Computed values

Formula; Space group; Functional; Result
half-Heusler LiAuSb; -; PBEsol; DOS near EF (about ±0.4 eV) 0.416 states/eV per atom
Mn5Se8; C2/m; PBEsol; E_f -0.42 eV atom⁻¹